First-principles data

Calculations on In5Cl3I2(0 1 0) [C2/m] (film thickness 7.2 Å) with HSE (remark: doubtful: the cell's symmetry or starting geometry may have kept it from a lower structure) yield a calculated E_gap of 1.93 eV. Calculations on CrTa12 [R-3m] with HSE12 yield a calculated E_gap of 0.00 eV. With TASK, we obtain for ZrP2O7 [Pnnm] a calculated E_gap of 5.71 eV. With HSE, we obtain for the (10-11) surface of AlB2-type ZrB2 [P6/mmm] (8.6 Å film) a calculated E_gap of 0.00 eV. With HSE, we obtain for Sc2HfLa6 [Immm] a calculated E_gap of 0.00 eV. With HSE, we obtain for AuRh2Y4(10-11) [R-3m] (film thickness 4.1 Å) a calculated E_gap of 0.00 eV. Calculations on the (110) surface of NbW2Ge2Si4 [I4mm] (9.2 Å film) with HISS yield a calculated E_gap of 0.00 eV. Calculations on TiNb2Ru3 [P-3m1] with HISS yield a calculated E_gap of 0.00 eV. Calculations on IrV3 [Fm-3m] with r²SCAN yield a calculated E_gap of 0.00 eV. Measurements on IrV3 (A15, Pm-3n) find a band gap of 0 eV (a metal, no gap). With HSE, we obtain for a (1 0 1)-oriented surface of scandium monogermanide (ScGe) [I41/amd] (film thickness 7.6 Å) a calculated E_gap of 0.00 eV. Calculations on Al8Au(1 1 0) [I4/mmm] (film thickness 12.0 Å) with WC yield a calculated E_gap of 0.00 eV. Calculations on a free-standing 2D crystal of VSiTe [P4/nmm] (2-layer slab) with HSE06+D3(BJ) yield a calculated E_gap of 0.00 eV. With r²SCAN, we obtain for AlGa2P2Sb(0 1 0) [Cm] (film thickness 4.0 Å) a calculated E_gap of 2.01 eV. With r2SCAN+D4, we obtain for In4P3As(11-20) [R3m] (film thickness 6.3 Å) a calculated E_gap of 0.88 eV. Calculations on MnTa2(0 0 1) [I4/mmm] (film thickness 14.5 Å) with HSE03 yield a calculated E_gap of 0.00 eV. Calculations on CuSc2Y(1 1 0) [Cmcm] (film thickness 8.5 Å) with HSE yield a calculated E_gap of 0.00 eV. Calculations on HgZnSSe [Pm] with GGA-PBEsol (remark: doubtful: the gap is so narrow that the bands may be crossed or inverted) yield a calculated E_gap of 0.03 eV. Calculations on the (010) surface of CuMnBiSe3 [P21/m] (7.8 Å film) with HSE (remark: not the ground state) yield a calculated E_gap of 1.63 eV. Calculations on a film with its surfaces parallel to the (001) planes of AlCuV (roughly 8 Å in thickness, outermost Cu sites occupied by Ag) with HSE yield a calculated E_gap of 0.00 eV. With TM, we obtain for NiScLaS3 [P21/m] a calculated E_gap of 0.00 eV. With HSE, we obtain for ZnSc2N(0 0 1) [Cmcm] (film thickness 8.8 Å) a calculated E_gap of 0.00 eV. Calculations on RbBrF2(11-20) [R-3m] (film thickness 6.8 Å) with HSE yield a calculated E_gap of 4.62 eV. With vdW-DF-cx, we obtain for WTaSi(0 1 0) [Ima2] (film thickness 6.0 Å) a calculated E_gap of 0.00 eV. Calculations on Gd2OS2 [P21/c] with HISS yield a calculated E_gap of 3.63 eV.